Calculated properties

## Nb<sub>2</sub>Ga (I4/mmm, #139)
OFR2 results
density of states within about 0.2 eV of the Fermi level: 0.978 states/eV per atom
mean Fermi velocity: 2.648 10⁵ m/s

## HfTe (P-6m2, #187)
PBEsol results
density of states within about 0.2 eV of the Fermi level: 0.117 states/eV per atom